DFT results

Q: What does MACE-MPA-0 (machine-learned potential) give for the point defect V_Te⁰ in CsLaSTe (R3m) (28-atom supercell, referenced to the pure elements)?
A: The defect formation energy is 2.9 eV.

Q: What does optB88-vdW give for the point defect Zn_La⁰ (12-fold site) in La3ScZn4 (P4/mmm) (32-atom supercell, referenced to the pure elements) (remark: doubtful: it includes the strain energy of another functional's geometry)?
A: The defect formation energy is 0.6 eV.